DFT results

Crystal; Space group; System; Theory; Result; experiment
ThAu2Al2; P4/nmm, no. 129; -; r2SCAN meta-GGA; "density 11.22 g/cm³; energy relative to competing phases -75 meV/atom; crystal binding energy relative to isolated atoms 4.77 eV atom⁻¹; density of states at the Fermi energy 0.36 per eV per atom"; -
Nb2Fe3Ir; P6_3/mmc, no. 194; -; r2SCAN meta-GGA; "density 10.57 g/cm³; energy relative to competing phases 54 meV/atom; crystal binding energy relative to isolated atoms 5.87 eV atom⁻¹; density of states at the Fermi energy 0.87 per eV per atom"; -
ZrCu6Si2; P4/mmm, no. 123; -; r2SCAN meta-GGA; "density 7.48 g/cm³; energy relative to competing phases 44 meV/atom; crystal binding energy relative to isolated atoms 4.52 eV atom⁻¹; density of states at the Fermi energy 0.35 per eV per atom"; -
Zr4BN3; R-3m, no. 166; -; r²SCAN+rVV10; "density 6.86 g/cm³; energy relative to competing phases 89 meV/atom; crystal binding energy relative to isolated atoms 7.24 eV atom⁻¹; density of states at the Fermi energy 0.25 per eV per atom"; -
Ta4NbGe3; I4/mcm, no. 140; -; r2SCAN meta-GGA; "density 13.03 g/cm³; energy relative to competing phases 29 meV/atom; crystal binding energy relative to isolated atoms 6.65 eV atom⁻¹; density of states at the Fermi energy 0.42 per eV per atom"; -
Hf4NiGe4; C2/m, no. 12; -; r2SCAN meta-GGA; "density 11.48 g/cm³; energy relative to competing phases 45 meV/atom; crystal binding energy relative to isolated atoms 5.79 eV atom⁻¹; density of states at the Fermi energy 0.48 per eV per atom"; -
Mo4O11; Pc, no. 7; -; r²SCAN+U; "density 4.03 g/cm³; energy relative to competing phases 4 meV/atom"; -
La2NiOsO6; R-3, no. 148; -; r2SCAN meta-GGA; "density 8.43 g/cm³; energy relative to competing phases 57 meV/atom; crystal binding energy relative to isolated atoms 6.22 eV atom⁻¹"; -
FeCo4Ni4; I4/mmm, no. 139; -; r2SCAN meta-GGA; "density 9.06 g/cm³; energy relative to competing phases 51 meV/atom; crystal binding energy relative to isolated atoms 4.68 eV atom⁻¹; density of states at the Fermi energy 0.97 per eV per atom"; -
Zr8Pd3In; P4/mmm, no. 123; -; r2SCAN meta-GGA; "density 7.77 g/cm³; energy relative to competing phases 24 meV/atom; crystal binding energy relative to isolated atoms 5.45 eV atom⁻¹; density of states at the Fermi energy 0.73 per eV per atom"; -
YRh3B2; P6/mmm, no. 191; -; r²SCAN+rVV10; "density 8.94 g/cm³; energy relative to competing phases -4 meV/atom; crystal binding energy relative to isolated atoms 6.51 eV atom⁻¹; density of states at the Fermi energy 0.36 per eV per atom"; -
Zr39C26H; R3, no. 146; no spin; r2SCAN meta-GGA; "density 6.28 g/cm³; crystal binding energy relative to isolated atoms 7.25 eV atom⁻¹; density of states at the Fermi energy 0.372 per eV per atom"; -
CaGa2Se4; Cccm, no. 66; -; r2SCAN meta-GGA; "density 4.61 g/cm³; energy relative to competing phases 10 meV/atom; crystal binding energy relative to isolated atoms 3.72 eV atom⁻¹"; CaGa2Se4 (BaIn2Se4 type, Fddd): density 4.68 g/cm³ (directly measured density)
Hf5C4N; Immm, no. 71; -; r2SCAN meta-GGA; "density 12.87 g/cm³; energy relative to competing phases -2 meV/atom; crystal binding energy relative to isolated atoms 8.06 eV atom⁻¹; density of states at the Fermi energy 0.14 per eV per atom"; -
Tl2Cu2SnTe4; Fmm2; -; r²SCAN+rVV10; "density 7.62 g/cm³; energy relative to competing phases 19 meV/atom; crystal binding energy relative to isolated atoms 3.16 eV atom⁻¹"; -
Gd7YMo12O48; Cm; -; r2SCAN meta-GGA; "density 4.39 g/cm³; energy relative to competing phases 10 meV/atom; crystal binding energy relative to isolated atoms 6.17 eV atom⁻¹"; -
KAg; R-3m, no. 166; -; r²SCAN+rVV10; "density 3.00 g/cm³; energy relative to competing phases 102 meV/atom; crystal binding energy relative to isolated atoms 1.94 eV atom⁻¹; density of states at the Fermi energy 0.34 per eV per atom"; -
Fe2Pt; I4/mmm, no. 139; -; r2SCAN meta-GGA; "density 12.83 g/cm³; energy relative to competing phases 51 meV/atom; crystal binding energy relative to isolated atoms 5.20 eV atom⁻¹; density of states at the Fermi energy 0.86 per eV per atom"; -
Mn3O5(OH); Cm, no. 8; -; r2SCAN meta-GGA; "density 4.75 g/cm³; energy relative to competing phases 12 meV/atom; crystal binding energy relative to isolated atoms 4.78 eV atom⁻¹"; -
Ca2AgAu2; Immm; -; r2SCAN meta-GGA; "density 8.23 g/cm³; energy relative to competing phases 22 meV/atom; crystal binding energy relative to isolated atoms 3.44 eV atom⁻¹; density of states at the Fermi energy 0.41 per eV per atom"; -
CdAlSbTe; R3m, no. 160; no spin; r²SCAN+rVV10; "density 5.10 g/cm³; crystal binding energy relative to isolated atoms 2.95 eV atom⁻¹"; -
MnRh16Pt7; Cm, no. 8; -; r2SCAN meta-GGA; "density 14.97 g/cm³; energy relative to competing phases 37 meV/atom; crystal binding energy relative to isolated atoms 5.48 eV atom⁻¹; density of states at the Fermi energy 1.38 per eV per atom"; -
BaIn2Te2S2; Cccm; -; r²SCAN+rVV10; "density 4.88 g/cm³; energy relative to competing phases 46 meV/atom; crystal binding energy relative to isolated atoms 3.77 eV atom⁻¹"; -
Tb7CoI12; R-3, no. 148; -; r2SCAN meta-GGA; "density 5.89 g/cm³; energy relative to competing phases -12 meV/atom"; -
Li2SiO3; Cmc2_1, no. 36; -; r2SCAN meta-GGA; "density 2.55 g/cm³; energy relative to competing phases -42 meV/atom; crystal binding energy relative to isolated atoms 5.46 eV atom⁻¹"; density 2.52 g/cm³ (298 K)
Ag2InGaTe2Se2; C2, no. 5; -; r2SCAN meta-GGA; "density 5.76 g/cm³; energy relative to competing phases 24 meV/atom; crystal binding energy relative to isolated atoms 3.01 eV atom⁻¹"; -
Ti3Ru; Immm, no. 71; -; DFT-LDA; "density 6.90 g/cm³; energy relative to competing phases 1 meV/atom; density of states at the Fermi energy 1.09 per eV per atom"; -
BaTeO3; P21/m; -; r2SCAN meta-GGA; "density 5.54 g/cm³; energy relative to competing phases -27 meV/atom; crystal binding energy relative to isolated atoms 4.66 eV atom⁻¹"; -
CdInSbTe; Pmn2_1, no. 31; -; r²SCAN+rVV10; "density 5.70 g/cm³; energy relative to competing phases 16 meV/atom; crystal binding energy relative to isolated atoms 2.65 eV atom⁻¹"; -
LuPtP; P-6m2, no. 187; -; r2SCAN meta-GGA; "density 12.18 g/cm³; energy relative to competing phases -30 meV/atom; crystal binding energy relative to isolated atoms 5.87 eV atom⁻¹; density of states at the Fermi energy 0.32 per eV per atom"; -
AuThN; P4/nmm; -; r2SCAN meta-GGA; "density 12.07 g/cm³; energy relative to competing phases -13 meV/atom; crystal binding energy relative to isolated atoms 6.14 eV atom⁻¹; density of states at the Fermi energy 0.03 per eV per atom"; -
LiY5Mo2O12; Cm; -; r²SCAN+U; "density 5.47 g/cm³; energy relative to competing phases 7 meV/atom"; -